Cs2NaMnH6 [P-3m1] by MS0 (remark: doubtful: it includes the strain energy of another functional's geometry) => formation energy from the elements -0.3 eV per atom
CaAg3Ga3 [P2_1/m], (001) face, 8.9 Å film by HSE06 => theoretical bandgap energy 0.0 eV